rev-vdW-DF2//r2SCAN+rVV10 gives the reaction H(surface) + 1/2 F2(g) → F(surface) + 1/2 H2(g) on Si₀.₅Ge₀.₅(100)-2×1 with one H per dimer atom, post-replacement of 6.5 H/nm² with F (1.23 nm² cell) (remark: r2SCAN+rVV10 missed its lab check on metals; a rebuilt layer, which a real surface needn't reach; one random arrangement of the alloy) a mean energy of reaction for building up this coverage from zero of -3.53 eV.
RPBE//r2SCAN+rVV10 predicts that the reaction Cl(g) → Cl(surface) on Cl/Mo(100) with 5.1 Cl atoms nm⁻² adsorbed on the originally clean surface (0.79 nm² cell) (remark: r2SCAN+rVV10 missed its lab check; a rebuilt layer, which a real surface needn't reach; r2SCAN+rVV10's magnetism here may be an artefact) has a mean energy of reaction for building up this coverage from zero of -4.13 eV.
r2SCAN+rVV10 predicts that the reaction HF(g) → F(surface) + 1/2 H2(g) on initially bare CoSi2(111), ending in a Si-Co-Si trilayer, after adsorbing 24.6 F per nm² (1.10 nm² cell) (remark: not checked against measurements; a rebuilt layer, which a real surface needn't reach) has a mean energy of reaction for building up this coverage from zero of -1.27 eV.
r2SCAN+rVV10 predicts that the reaction O(surface) + F2(g) → 2 F(surface) + 1/2 O2(g) on initially bare α-quartz SiO2(0001), closed by siloxane bridges, after replacing 3.5 O per nm² by 2 F each (1.44 nm² cell) (remark: not checked against measurements; a rebuilt layer, which a real surface needn't reach) has a mean energy of reaction for building up this coverage from zero of -4.78 eV.
r2SCAN+rVV10 gives the reaction Br(g) → Br(surface) on Br/Ag(100) with 12.0 Br atoms nm⁻² adsorbed on the originally clean surface (1.33 nm² cell) (remark: this method missed its lab check; a rebuilt layer, which a real surface needn't reach) a mean energy of reaction for building up this coverage from zero of -2.67 eV.
rev-vdW-DF2//r2SCAN+rVV10 gives the reaction N(surface) + 3 HCl(g) → 3 Cl(surface) + NH3(g) on reconstructed clean β-Si₃N₄(0001) surface after replacement of 4.0 N atoms per nm² with 3 Cl each (1.50 nm² cell) (remark: not checked against measurements; a rebuilt layer, which a real surface needn't reach; its edge-sharing tetrahedra may be unusually reactive) a mean energy of reaction for building up this coverage from zero of -3.45 eV and a mean ΔE_rxn from 2.7 nm⁻² up to this coverage of -0.58 eV.
RPA@PBEsol//r2SCAN+rVV10 gives the reaction O(surface) + 2 HF(g) → 2 F(surface) + H2O(g) on rearranged form of amorphous HfO2 with F, after replacing 0.8 O per nm² by 2 F each (1.20 nm² cell) (remark: not checked against measurements; one patch of a glass that a learned potential made) a mean energy of reaction for building up this coverage from zero of -1.36 eV.
r2SCAN+rVV10 gives the reaction H2S(g) → S(surface) + H2(g) on S/Ru(0001) with 1.3 S atoms nm⁻² adsorbed on the originally clean surface (0.76 nm² cell) (remark: this method missed its lab check) a mean energy of reaction for building up this coverage from zero of -2.90 eV.
rev-vdW-DF2//r2SCAN+rVV10 predicts that the reaction HCl(g) → Cl(surface) + 1/2 H2(g) on TiN(111), with a full layer of O in the places of the next N, after adsorbing 9.7 Cl per nm² (0.93 nm² cell) (remark: not checked against measurements; a rebuilt layer, which a real surface needn't reach) has a mean energy of reaction for building up this coverage from zero of -0.46 eV.
RPBE//r2SCAN+rVV10 predicts that the reaction 1/2 H2(g) → H(surface) on H/W(110) with 28.3 H atoms nm⁻² adsorbed on the originally clean surface (0.85 nm² cell) (remark: r2SCAN+rVV10 missed its lab check) has a mean energy of reaction for building up this coverage from zero of -0.20 eV and a mean ΔE_rxn from 21.2 nm⁻² up to this coverage of 0.36 eV.
r2SCAN+rVV10 predicts that the reaction HCl(g) → HCl(surface, split or whole) on rearranged OH-terminated amorphous InGaZnO₄ after adsorption of 3.4 HCl/nm² (1.16 nm² cell) (remark: not checked against measurements; a rebuilt layer, which a real surface needn't reach; one patch of a glass that a learned potential made) has a mean energy of reaction for building up this coverage from zero of -1.71 eV and a mean ΔE_rxn from 1.7 nm⁻² up to this coverage of -1.58 eV.
rev-vdW-DF2//r2SCAN+rVV10 predicts that the reaction O(surface) + 2 HF(g) → 2 F(surface) + H2O(g) on surface obtained from clean α-Al₂O₃(0001) by exchanging 5.1 O/nm² for 2 F apiece (1.37 nm² cell) (remark: not checked against measurements) has a mean energy of reaction for building up this coverage from zero of -2.43 eV and a mean ΔE_rxn from 2.9 nm⁻² up to this coverage of -2.01 eV.
RPBE//r2SCAN+rVV10 gives the reaction H(g) → H(surface) on H/Cu(100) with 23.7 H atoms nm⁻² adsorbed on the originally clean surface (1.01 nm² cell) (remark: r2SCAN+rVV10 missed its lab check; a rebuilt layer, which a real surface needn't reach) a mean energy of reaction for building up this coverage from zero of -2.12 eV.
rev-vdW-DF2//r2SCAN+rVV10 gives the reaction N(g) → N(surface) on initially bare Al(111), after adsorbing 14.5 N per nm² (0.83 nm² cell) (remark: r2SCAN+rVV10 missed its lab check; a rebuilt layer, which a real surface needn't reach) a mean energy of reaction for building up this coverage from zero of -7.20 eV.
rev-vdW-DF2//r2SCAN+rVV10 gives the reaction 1/2 O2(g) → O(surface) on O/Rh(100) with 7.0 O atoms nm⁻² adsorbed on the originally clean surface (1.15 nm² cell) (remark: r2SCAN+rVV10 missed its lab check) a mean energy of reaction for building up this coverage from zero of -2.06 eV and a mean ΔE_rxn from 3.5 nm⁻² up to this coverage of -1.91 eV.
HSE06//r2SCAN+rVV10 gives the reaction H(surface) + HCl(g) → Cl(surface) + H2(g) on partially Cl-substituted Si(100)-(2×1):H (one H per dimer atom, 5.1 H nm⁻² exchanged for Cl) (1.18 nm² cell) (remark: r2SCAN+rVV10 missed its lab check on metals) a mean energy of reaction for building up this coverage from zero of -0.62 eV and a mean ΔE_rxn from 3.4 nm⁻² up to this coverage of -0.57 eV.
r2SCAN+rVV10 predicts that the reaction OH(surface) + HF(g) → F(surface) + H2O(g) on 4H-SiC(0001) with 1 ML of OH atop Si, after OH-to-F exchange at 1.0 sites per nm² (0.98 nm² cell) (remark: this method missed its lab check on metals; on the hexagonally stacked one of this polytype's two terraces; the starting surface has a lower form) has a mean energy of reaction for building up this coverage from zero of -0.18 eV.
rev-vdW-DF2//r2SCAN+rVV10 predicts that the reaction 1/2 H2(g) → H(surface) on (10-10)-oriented wurtzite ZnO with H adsorbed on its bare surface to an areal density of 11.9 nm⁻² (1.34 nm² cell) (remark: not checked against measurements) has a mean energy of reaction for building up this coverage from zero of -0.24 eV and a mean ΔE_rxn from 8.9 nm⁻² up to this coverage of -0.14 eV.
HSE06//r2SCAN+rVV10 gives the reaction O(surface) + F2(g) → 2 F(surface) + 1/2 O2(g) on initially bare m-ZrO₂(-111) at an oxygen replacement density of 10.5 nm⁻², with 2 F taking the place of each O (1.33 nm² cell) (remark: not checked against measurements; a rebuilt layer, which a real surface needn't reach) a mean energy of reaction for building up this coverage from zero of -4.63 eV.
r2SCAN+rVV10 predicts that the reaction O(surface) + Cl2(g) → 2 Cl(surface) + 1/2 O2(g) on initially bare rutile-phase SnO₂(110) with O replaced by Cl (2 Cl per O) at an areal density of 3.1 O nm⁻² (1.29 nm² cell) (remark: not checked against measurements; sensitive to the slab's thickness) has a mean energy of reaction for building up this coverage from zero of -1.53 eV.
RPBE//r2SCAN+rVV10 gives the reaction OH(surface) + 1/2 Br2(g) → Br(surface) + 1/2 O2(g) + 1/2 H2(g) on hydroxylated (010) face of beta-Ga₂O₃, originally bearing 5.8 terminal and 5.8 bridging OH per square nanometer, of which 0.7 per square nanometer are replaced by bromine (1.37 nm² cell) (remark: not checked against measurements) a mean energy of reaction for building up this coverage from zero of 1.27 eV.
rev-vdW-DF2//r2SCAN+rVV10 gives the reaction HF(g) → HF(surface, split or whole) on AlN(10-10), with one F on each top Al and one H on each top N, after adsorbing 2.2 HF per nm² (0.93 nm² cell) (remark: not checked against measurements; a rebuilt layer, which a real surface needn't reach) a mean energy of reaction for building up this coverage from zero of -0.93 eV and a mean ΔE_rxn from 1.1 nm⁻² up to this coverage of -1.41 eV.
r2SCAN+rVV10 predicts that the reaction O(surface) + 2 HBr(g) → 2 Br(surface) + H2O(g) on initially bare rutile TiO2(110), after replacing 5.2 O per nm² by 2 Br each (1.15 nm² cell) (remark: not checked against measurements; a rebuilt layer, which a real surface needn't reach; sensitive to the slab's thickness) has a mean energy of reaction for building up this coverage from zero of -0.47 eV and a mean ΔE_rxn from 3.5 nm⁻² up to this coverage of 0.34 eV.
rev-vdW-DF2//r2SCAN+rVV10 predicts that the reaction HF(g) → HF(surface, split or whole) on hydroxylated bixbyite Y₂O₃(111) (3.1 bridging OH/nm²) after adsorption of 1.0 HF/nm² (1.94 nm² cell) (remark: not checked against measurements) has a mean energy of reaction for building up this coverage from zero of -2.15 eV and a mean ΔE_rxn from 0.5 nm⁻² up to this coverage of -2.09 eV.